DFT results

formula, space group, case, method, result
LaNiZn, P-62m, -, r2SCAN+rVV10, shear modulus 26 GPa; Young's modulus 69 GPa
LuCuO3, Pnma, (111) slab, r2SCAN+U, surface energy 1.47 J/m2
rock-salt MgTe, -, (100) slab, r²SCAN, ionization energy 5.17 eV
RhSbAs, P21/c, -, r2SCAN+rVV10, net moment 0.00 μB/atom
Sr2OSe, P4/nmm, -, "TDDFT on the F centre (PBE0, in an embedded cluster)", mean energy of the F centre's absorption band by TDDFT 2.33 eV; photon energy of the lowest part of the F centre's band by TDDFT 2.14 eV; splitting of the F centre's band by TDDFT 0.60 eV
Li2HfWO6, R3, -, HSE, energy of formation -2.63 eV/atom
ZnTeO4, P21/c, -, r²SCAN, density 6.30 g/cm³; energy above competing phases -23 meV/atom; cohesive energy 3.77 eV/atom
UMoO5, Pcca, -, r2SCAN+U, net moment 0.00 μB/atom
YMg2Cu9, P63/mmc, (10-10) surface, r²SCAN, surface energy 1.39 J/m2
Zn4Se3S, P-43m, -, r2SCAN+rVV10, net moment 0.00 μB/atom
Ag3AsSe3, R3c, -, r2SCAN+rVV10, density 6.55 g/cm³; energy above competing phases 20 meV/atom; cohesive energy 3.06 eV/atom
Co2MnGe, Cmcm, -, r²SCAN, shear modulus 103 GPa; Young's modulus 264 GPa
Ba2MnTiO6, R-3m, -, r²SCAN, volume 13.0 Å³/atom
Sr3Zr2O7, I4/mmm, -, a search for surface states (r2SCAN), computed reach of empty surface states into the gap 0.06 eV; computed reach of filled surface states into the gap 0.00 eV; computed part of the gap that surface states fill 0.06 eV
LaPt2Al2, Cmme, no spin, r²SCAN, energy of formation -1.21 eV/atom
W2Si, Fddd, -, GGA-PBEsol, shear modulus 156 GPa; Young's modulus 398 GPa